According to LAK ΔSCF on r²SCAN geometries, an In atom (neighbours O at 2.05, 2.08, 2.13, 2.20 and 2.26 Å; nearest metal Zn at 3.10 Å; 2.15 Å from the defect) at an O vacancy (charge +2; the missing O was bonded to 2 In, 1 Ga and 1 Zn; nearest metals Ga at 2.0 Å, Zn at 2.0 Å, In at 2.2 Å, In at 2.7 Å and In at 2.8 Å) in amorphous InGaZnO4 of low density (5.53 g/cm³) (remark: not checked against measurements; a learned potential made the glass; without the cell's charged background, about 0.2 eV higher per unit of positive charge) has a core-level In 3d binding-energy shift (relative to its element's mean in the defect-free film) of 0.59 eV.